We ran r2SCAN+rVV10 shifted to the HSE06 gap on HgNbI6 (C2/m) and found that its refractive index at long wavelengths is 2.87, its electronic permittivity is 8.23, its refractive index at 589 nm is 2.65, its birefringence at long wavelengths is 0.601, its birefringence at 589 nm is 2.042 and its onset of direct absorption at 1 per μm is 1.53 eV. When Tl5BiS4 (C2/m) is calculated with r2SCAN+rVV10 shifted to the HSE06 gap, the refractive index at long wavelengths is 3.41, the electronic permittivity is 11.7, the refractive index at 589 nm is 4.33, the birefringence at long wavelengths is 0.049, the birefringence at 589 nm is 0.304 and the onset of direct absorption at 1 per μm is 1.39 eV. We ran r2SCAN shifted to the HSE06 gap on RbHIF7 (P-1) and found that its refractive index at long wavelengths is 1.55, its electronic permittivity is 2.41, its refractive index at 589 nm is 1.57, its birefringence at long wavelengths is 0.080, its birefringence at 589 nm is 0.084 and its Abbe number is 44. When C16H18N4O4 (P-1) is calculated with r2SCAN+rVV10 shifted to the HSE06 gap, the refractive index at long wavelengths is 1.77, the electronic permittivity is 3.13, the refractive index at 589 nm is 1.83, the birefringence at long wavelengths is 0.545, the birefringence at 589 nm is 0.667 and the onset of direct absorption at 1 per μm is 3.47 eV. We ran r2SCAN shifted to the HSE06 gap on orthorhombic Li₅AsS₄Br₂ (Amm2) and found that its refractive index at long wavelengths is 2.02, its electronic permittivity is 4.06, its refractive index at 589 nm is 2.09, its birefringence at long wavelengths is 0.051, its birefringence at 589 nm is 0.065 and its Abbe number is 19. We ran r2SCAN shifted to the HSE06 gap on CaMnSn (P4/nmm) and found that its refractive index at long wavelengths is 4.13, its electronic permittivity is 17.1, its refractive index at 589 nm is 4.26, its birefringence at long wavelengths is 0.269, its birefringence at 589 nm is 0.102 and its onset of direct absorption at 1 per μm is 0.57 eV. We ran r2SCAN shifted to the HSE06 gap on monoclinic ZrCrCuS₄ (Cm) and found that its refractive index at long wavelengths is 3.04, its electronic permittivity is 9.23, its refractive index at 589 nm is 3.68, its birefringence at long wavelengths is 0.220, its birefringence at 589 nm is 0.229 and its onset of direct absorption at 1 per μm is 1.69 eV. We ran r2SCAN shifted to the HSE06 gap on Tl2UV2S6 (C2/m) and found that its refractive index at long wavelengths is 3.28, its electronic permittivity is 10.8, its refractive index at 589 nm is 2.95, its birefringence at long wavelengths is 1.021, its birefringence at 589 nm is 0.522 and its onset of direct absorption at 1 per μm is 0.86 eV. When triclinic C₈H₁₈Br₄Si₂ (P-1) is calculated with r2SCAN+rVV10 shifted to the HSE06 gap, the refractive index at long wavelengths is 1.73, the electronic permittivity is 2.98, the refractive index at 589 nm is 1.76, the birefringence at long wavelengths is 0.075, the birefringence at 589 nm is 0.080 and the Abbe number is 36. When trigonal GaCdLiF₆ (P-31c) is calculated with r2SCAN shifted to the HSE06 gap, the refractive index at long wavelengths is 1.48, the electronic permittivity is 2.18, the refractive index at 589 nm is 1.48, the birefringence at long wavelengths is 0.005, the birefringence at 589 nm is 0.005 and the Abbe number is 88. When Li4CdGe2S7 (Cc) is calculated with r2SCAN shifted to the HSE06 gap, the refractive index at long wavelengths is 2.14, the electronic permittivity is 4.60, the refractive index at 589 nm is 2.23, the birefringence at long wavelengths is 0.015, the birefringence at 589 nm is 0.023 and the Abbe number is 18. When CsRbCeBr6 (P-31c) is calculated with r2SCAN+rVV10 shifted to the HSE06 gap, the refractive index at long wavelengths is 1.75, the electronic permittivity is 3.07, the refractive index at 589 nm is 1.85, the birefringence at long wavelengths is 0.008, the birefringence at 589 nm is 0.003 and the onset of direct absorption at 1 per μm is 2.80 eV.